Simulation summary

crystal  method  remark  result
single Co adatom at an A step (with a square microfacet) of Ir(111)  transition-state theory on PBEsol with r2SCAN+rVV10's prefactor  the same calculation in r2SCAN+rVV10 missed its lab check on barriers  rate per path of hopping along the step's foot (25 °C) 0.00020 s⁻¹; rate per path of hopping along the step's foot (100 °C) 0.42 s⁻¹; rate per path of hopping along the step's foot (250 °C) 2700 s⁻¹; rate per path of hopping along the step's foot (400 °C) 350000 s⁻¹
In monomer at a close-packed step on Al(100)  transition-state theory on PBEsol with r2SCAN+rVV10's prefactor  the same calculation in r2SCAN+rVV10 missed its lab check on barriers  rate per path of hopping along the step's foot (25 °C) 5.7e+09 s⁻¹; rate per path of hopping along the step's foot (100 °C) 1.8e+10 s⁻¹; rate per path of hopping along the step's foot (250 °C) 6.6e+10 s⁻¹
adsorbed Au monomer at a type-B step (triangular microfacet) on Pd(111)  transition-state theory on RPBE with PBEsol's prefactor  the same calculation in r2SCAN+rVV10 missed its lab check on barriers; the slab's magnetism may be an artefact  rate per path of hopping along the step's foot (25 °C) 410000 s⁻¹; rate per path of hopping along the step's foot (100 °C) 8.6e+06 s⁻¹; rate per path of hopping along the step's foot (250 °C) 2.8e+08 s⁻¹; rate per path of hopping along the step's foot (400 °C) 1.9e+09 s⁻¹
isolated Ru adatom at the A step of stepped Ru(0001), the step having a square microfacet and Si in every third edge site  transition-state theory on RPBE with PBEsol's prefactor  the same calculation in r2SCAN+rVV10 missed its lab check on barriers; functionals disagree on its spin; the added element's arrangement is assumed  rate per path of hopping along the step's foot (25 °C) 1.6e-06 s⁻¹; rate per path of hopping along the step's foot (100 °C) 0.0088 s⁻¹; rate per path of hopping along the step's foot (250 °C) 160 s⁻¹; rate per path of hopping along the step's foot (400 °C) 38000 s⁻¹
Zn monomer at a close-packed step on V(110)  transition-state theory on r2SCAN+rVV10 with PBEsol's prefactor  this method missed its lab check on barriers  rate per path of hopping along the step's foot (25 °C) 2.9e+09 s⁻¹; rate per path of hopping along the step's foot (100 °C) 1.1e+10 s⁻¹; rate per path of hopping along the step's foot (250 °C) 5e+10 s⁻¹
adsorbed Ti monomer at a type-B step (triangular microfacet) on Hf(0001)  transition-state theory on PBEsol  the same calculation in r2SCAN+rVV10 missed its lab check on barriers; functionals disagree on its spin; only a scale, as the barrier is under 3 kT  rate per path of hopping along the step's foot (25 °C) 9.5e+11 s⁻¹; rate per path of hopping along the step's foot (100 °C) 1.1e+12 s⁻¹; rate per path of hopping along the step's foot (250 °C) 1.4e+12 s⁻¹; rate per path of hopping along the step's foot (400 °C) 1.5e+12 s⁻¹
Bi monomer at a close-packed step on Ag(100)  transition-state theory on r2SCAN+rVV10  this method missed its lab check on barriers  rate per path of hopping along the step's foot (25 °C) 7.9e+06 s⁻¹; rate per path of hopping along the step's foot (100 °C) 9.2e+07 s⁻¹; rate per path of hopping along the step's foot (250 °C) 1.5e+09 s⁻¹; rate per path of hopping along the step's foot (400 °C) 7.1e+09 s⁻¹
adsorbed Pt monomer at a type-B step (triangular microfacet) on Ti(0001)  transition-state theory on RPBE with PBEsol's prefactor  the same calculation in r2SCAN+rVV10 missed its lab check on barriers; only a scale, as the barrier is under 3 kT  rate per path of hopping along the step's foot (400 °C) 9.7e+10 s⁻¹
In monomer at a close-packed step on Pt(100)  transition-state theory on RPBE with r2SCAN+rVV10's prefactor  the same calculation in r2SCAN+rVV10 missed its lab check on barriers  rate per path of hopping along the step's foot (25 °C) 9.9e+06 s⁻¹; rate per path of hopping along the step's foot (100 °C) 1.3e+08 s⁻¹; rate per path of hopping along the step's foot (250 °C) 2.3e+09 s⁻¹; rate per path of hopping along the step's foot (400 °C) 1.1e+10 s⁻¹
single Mg adatom at an A step (with a square microfacet) of Os(0001)  transition-state theory on PBEsol with r2SCAN+rVV10's prefactor  the same calculation in r2SCAN+rVV10 missed its lab check on barriers  rate per path of hopping along the step's foot (25 °C) 2e+06 s⁻¹; rate per path of hopping along the step's foot (100 °C) 3.9e+07 s⁻¹; rate per path of hopping along the step's foot (250 °C) 1.1e+09 s⁻¹; rate per path of hopping along the step's foot (400 °C) 7.4e+09 s⁻¹
single Cu adatom at an A step (with a square microfacet) of Mg(0001)  transition-state theory on PBEsol with r2SCAN+rVV10's prefactor  the same calculation in r2SCAN+rVV10 missed its lab check on barriers; the adatom is metastable, as it's lower once it enters or rearranges the surface  rate per path of hopping along the step's foot (25 °C) 3600 s⁻¹; rate per path of hopping along the step's foot (100 °C) 230000 s⁻¹; rate per path of hopping along the step's foot (250 °C) 2.7e+07 s⁻¹; rate per path of hopping along the step's foot (400 °C) 3.7e+08 s⁻¹
single Ti adatom at an A step (with a square microfacet) of Cu(111)  transition-state theory on r2SCAN+rVV10  this method missed its lab check on barriers; the adatom is metastable, as it's lower once it enters or rearranges the surface  rate per path of hopping along the step's foot (25 °C) 5.4e+09 s⁻¹; rate per path of hopping along the step's foot (100 °C) 1.7e+10 s⁻¹; rate per path of hopping along the step's foot (250 °C) 5.9e+10 s⁻¹
adsorbed Co monomer at a type-B step (triangular microfacet) on Zn(0001)  transition-state theory on RPBE  the same calculation in r2SCAN+rVV10 missed its lab check on barriers; the adatom is metastable, as it's lower once it enters or rearranges the surface; the prefactor is assumed, and may be tenfold off; only a scale, as the barrier is under 3 kT  rate per path of hopping along the step's foot (25 °C) 5.5e+12 s⁻¹; rate per path of hopping along the step's foot (100 °C) 7.1e+12 s⁻¹; rate per path of hopping along the step's foot (250 °C) 1e+13 s⁻¹; rate per path of hopping along the step's foot (400 °C) 1.3e+13 s⁻¹